B2 Cd1 Ge1 O6 (R-3), on the lattice of MgB2GeO6 by HSE => computed band-gap energy 6.47 eV
Al4 As3 Ga1 P2 (I-4m2), +1.5% uniaxial strain along [110] by HSE => computed band-gap energy 2.09 eV